{"formula": "decomposition of adsorbed Ti(CH3CH(CH2)CH3)Br3 to adsorbed Ti(CH3C(CH2)CH3)Br3 and an adsorbed hydrogen atom on the aluminum-terminated (110) surface of Al3Ti", "xc": "harmonic transition-state theory on RPBE//rev-vdW-DF2", "remark": "further bonds break past the saddle", "log10 of the forward rate constant in s⁻¹ at 200 °C": 6.1, "log10 of the forward rate constant in s⁻¹ at 300 °C": 7.3, "log10 of the forward rate constant in s⁻¹ at 400 °C": 8.2, "log10 of the reverse rate coefficient in s⁻¹ per surface site at 300 °C, for unit coverages of the reacting species": 12.6}
{"formula": "elementary step CH2C(C)CC(CH)CH2* + * → CH2C(C)CC(CH)CH* + H* on Ru(10-15)", "xc": "harmonic transition-state theory on rev-vdW-DF2", "remark": "this method missed its lab check on barriers", "log10 of the forward rate constant in s⁻¹ at 200 °C": 4.1, "log10 of the forward rate constant in s⁻¹ at 300 °C": 5.6, "log10 of the forward rate constant in s⁻¹ at 400 °C": 6.8, "log10 of the reverse rate coefficient in s⁻¹ per surface site at 300 °C, for unit coverages of the reacting species": 7.8}
{"formula": "the reaction SiClI3* → SiClI2* + I* on Si-terminated CoSi2(111)", "xc": "harmonic transition-state theory on optB88-vdW//rev-vdW-DF2", "remark": "the same calculation in rev-vdW-DF2 missed its lab check on barriers", "log10 of the forward rate constant in s⁻¹ at 200 °C": 9.5, "log10 of the forward rate constant in s⁻¹ at 300 °C": 10.2, "log10 of the forward rate constant in s⁻¹ at 400 °C": 10.6, "log10 of the reverse rate coefficient in s⁻¹ per surface site at 300 °C, for unit coverages of the reacting species": -0.7, "log10 of the reactive sticking coefficient at 300 °C": -0.6}
{"formula": "elementary step CH3CNHCH2* + * → CH3CNHCH* + H* on Ir(111)", "xc": "harmonic transition-state theory on rev-vdW-DF2", "remark": "this method missed its lab check on barriers", "log10 of the forward rate constant in s⁻¹ at 200 °C": 8.7, "log10 of the forward rate constant in s⁻¹ at 300 °C": 9.4, "log10 of the forward rate constant in s⁻¹ at 400 °C": 9.9, "log10 of the reverse rate coefficient in s⁻¹ per surface site at 300 °C, for unit coverages of the reacting species": 6.6}
{"formula": "AlH2(CH2CHCH2)* → AlH2* + CH2CHCH2* on Al/Ir-terminated IrAl(110)", "xc": "harmonic transition-state theory on rev-vdW-DF2", "remark": "this method missed its lab check on barriers; a bond is so stretched that an adsorbate may be little more than its pieces; the barrier may be far too high, as the path may not begin at the reactant's lowest pose; an earlier saddle may be higher", "log10 of the forward rate constant in s⁻¹ at 200 °C": -2.8, "log10 of the forward rate constant in s⁻¹ at 300 °C": -0.4, "log10 of the forward rate constant in s⁻¹ at 400 °C": 1.3, "log10 of the reverse rate coefficient in s⁻¹ per surface site at 300 °C, for unit coverages of the reacting species": -2.6}
{"formula": "elementary step CHCHCHCCHCHC* + O* → CCHCHCCHCHC* + OH* on Rh(211)", "xc": "harmonic transition-state theory on rev-vdW-DF2", "remark": "this method missed its lab check on barriers", "log10(kf/s⁻¹) at 200 °C, per site at unit coverages": -1.4, "log10(kf/s⁻¹) at 300 °C, per site at unit coverages": 1.0, "log10(kf/s⁻¹) at 400 °C, per site at unit coverages": 2.8, "log10 of the reverse rate coefficient in s⁻¹ per surface site at 300 °C, for unit coverages of the reacting species": -4.7}
{"formula": "reaction Al(N(CH3)2)(CH3)2* → Al(CH3)2* + N(CH3)2* on Mo(110)", "xc": "harmonic transition-state theory on r²SCAN+rVV10//rev-vdW-DF2", "remark": "the same calculation in rev-vdW-DF2 missed its lab check on barriers", "log10 of the forward rate constant in s⁻¹ at 200 °C": 7.8, "log10 of the forward rate constant in s⁻¹ at 300 °C": 8.6, "log10 of the forward rate constant in s⁻¹ at 400 °C": 9.2, "log10 of the reverse rate coefficient in s⁻¹ per surface site at 300 °C, for unit coverages of the reacting species": 7.4, "log10 of the reactive sticking coefficient at 300 °C": 0.0}
{"formula": "dissociation of adsorbed Ni(CH2CHCH2) into Ni* and CH2CHCH2* on Ni/Si-terminated NiSi(111)", "xc": "harmonic transition-state theory on optB88-vdW//rev-vdW-DF2", "remark": "the same calculation in rev-vdW-DF2 missed its lab check on barriers; the saddle has no imaginary mode on a rigid slab", "log10 of the forward rate constant in s⁻¹ at 200 °C": 2.1, "log10 of the forward rate constant in s⁻¹ at 300 °C": 3.9, "log10 of the forward rate constant in s⁻¹ at 400 °C": 5.2, "log10 of the reverse rate coefficient in s⁻¹ per surface site at 300 °C, for unit coverages of the reacting species": 0.2}
{"formula": "decomposition AlH(CH3)Br* → AlH(CH3)* + Br* over Al-terminated γ-TiAl(110)", "xc": "harmonic transition-state theory on optB88-vdW//rev-vdW-DF2", "remark": "the same calculation in rev-vdW-DF2 missed its lab check on barriers", "log10 of the forward rate constant in s⁻¹ at 200 °C": 11.1, "log10 of the forward rate constant in s⁻¹ at 300 °C": 11.4, "log10 of the forward rate constant in s⁻¹ at 400 °C": 11.6, "log10 of the reverse rate coefficient in s⁻¹ per surface site at 300 °C, for unit coverages of the reacting species": 12.1, "log10 of the reactive sticking coefficient at 300 °C": 0.0}
{"formula": "the reaction Al(N(CH3)2)F* → Al(N(CH3)2)* + F* on Al-terminated RuAl(100)", "xc": "harmonic transition-state theory on rev-vdW-DF2", "remark": "this method missed its lab check on barriers", "log10 of the forward rate constant in s⁻¹ at 200 °C": 5.0, "log10 of the forward rate constant in s⁻¹ at 300 °C": 6.5, "log10 of the forward rate constant in s⁻¹ at 400 °C": 7.5, "log10 of the reverse rate coefficient in s⁻¹ per surface site at 300 °C, for unit coverages of the reacting species": 8.7}
{"formula": "reaction AlH2(Cp)* → AlH(Cp)* + H* on Al/Co-terminated CoAl(110)", "xc": "harmonic transition-state theory on optB88-vdW//rev-vdW-DF2", "remark": "the same calculation in rev-vdW-DF2 missed its lab check on barriers", "log10 of the forward rate constant in s⁻¹ at 200 °C": 12.8, "log10 of the forward rate constant in s⁻¹ at 300 °C": 12.8, "log10 of the forward rate constant in s⁻¹ at 400 °C": 12.9, "log10 of the reverse rate coefficient in s⁻¹ per surface site at 300 °C, for unit coverages of the reacting species": 12.6, "log10 of the reactive sticking coefficient at 300 °C": 0.0}
{"formula": "reaction TiBr4* + SiCl3* → TiBr3* + SiBrCl3* on Si-terminated TiSi(210) (axes b < c < a)", "xc": "harmonic transition-state theory on optB88-vdW//rev-vdW-DF2", "remark": "the same calculation in rev-vdW-DF2 missed its lab check on barriers; close to its periodic image, so may depend on the cell's size; a lower path, on which other bonds change too, may exist; the barrier may be too low, as DFT didn't follow the whole path", "log10(kf/s⁻¹) at 200 °C, per site at unit coverages": -6.4, "log10(kf/s⁻¹) at 300 °C, per site at unit coverages": -3.2, "log10(kf/s⁻¹) at 400 °C, per site at unit coverages": -1.0, "log10 of the reverse rate coefficient in s⁻¹ per surface site at 300 °C, for unit coverages of the reacting species": 9.2}